Simulation summary

(010)-oriented PtPdSi$_{2}$ surface in P2$_{1}$/m, 3.6 Å thin film | PET-OMat-S (machine-learned potential) | γ$_{surf}$: 1.10 J/m^2
SiO2 in Ima2, neutral O vacancy (site 1 of 3), 36-atom cell, O-rich | SevenNet-l3i5 (machine-learned potential) | formation energy: 5.31 eV
tungsten diselenide, substitutional vanadium on the W site in a sheet, 1-in-12 replacement | DFT-LDA | E$_{vac}$ − E$_{F}$: 5.49 eV
SrFe2P4O14 in P-1, Mn substituting for Fe (site 2 of 2), 1 in 4 | r2SCAN+rVV10 (remark: not the ground state) | total spin moment per cell: 19 μB | largest local spin magnetic moment μ$_{spin}$: 3.967 μB
(10$\bar{1}$1)-oriented CaAl2Si2-type BaCd$_{2}$As$_{2}$ surface, 13.9 Å thin film | r2SCAN+D3(BJ)-ATM | electron affinity χ: 3.76 eV
In2AlAs2Sb in Imm2 | PET-OMat-S (machine-learned potential) | ΔE$_{f}$: -0.22 eV atom⁻¹
rhombohedral antimony telluride, neutral V$_\text{Te}$ center (6-fold site), Sb-rich environment, 35 atoms per supercell | r2SCAN+D3(BJ) | formation energy: 1.79 eV
In$_{4}$AlPAs$_{4}$ in Cm, neutral Al$_\text{In}$ center (site 2 of 4), 30-atom cell, chemical potentials of the pure elements | r2SCAN meta-GGA | formation energy: -0.45 eV
Ti$_{3}$CN$_{2}$ in P$\bar{3}$m1, neutral V$_\text{N}$ center, 24-atom cell, chemical potentials of the pure elements | PET-OMat-S (machine-learned potential) | formation energy: 2.75 eV
(100)-oriented orthorhombic lithium thiogallate surface, 16.4 Å thin film | BLYP (remark: doubtful: it includes the strain energy of another functional's geometry) | γ$_{surf}$: 0.39 J/m^2
W2S3Se in P-3m1, Sb substituting for Se, 1 in 6 | HSEsol (remark: doubtful: the moment doesn't fit the electron count, so bands are partly filled on this k-mesh) | computed largest E$_{g}$ near the Fermi energy: 1.107 eV | computed energy separation between the highest filled and lowest empty states: 0.000 eV | total spin moment per cell: 0.770 μB | largest local spin magnetic moment μ$_{spin}$: 0.161 μB
Sr$_{4}$Hf$_{4}$Pb$_{4}$BiAs in P1 | MS2 (remark: doubtful: it includes the strain energy of another functional's geometry) | formation energy referenced to the Cc phases of Sr$_{2}$Hf$_{2}$Pb$_{2}$Bi and Sr$_{2}$Hf$_{2}$Pb$_{2}$As: -9.074 meV/atom
(0001)-oriented hcp lithium surface in P6$_{3}$/mmc, 5.1 Å thin film | DFT (PBEsol) (remark: doubtful: it includes the strain energy of another functional's geometry) | γ$_{surf}$: 0.54 J/m^2
In5P3Sb2 in R3m, (11-20) surface, 4.3 Å film | DFT (PBE) (remark: doubtful: it includes the strain energy of another functional's geometry) | γ$_{surf}$: 0.32 J/m^2
BiSb3Se4Te2 in Pm | HSE06@PBE | computed electronic band gap: 0.60 eV
(001)-oriented cadmium surface in I4/mmm, 13.1 Å thin film | PET-OMat-S (machine-learned potential) | γ$_{surf}$: 0.61 J/m^2 [experimental value: Cd (phase not stated): mean surface energy 0.67 J/m² (573 K)]